Computed values

| Compound | Theory | Remark | Calculated Tauc optical gap [eV] | Index of refraction at 633 nm |
|---|---|---|---|---|
| amorphous Si₀.₈₁B₀.₁₉O₀.₃₇₇N₁.₀₁₉ | r2SCAN with HSE06's shift | a learned potential made the glass | 4.83 | 1.881 |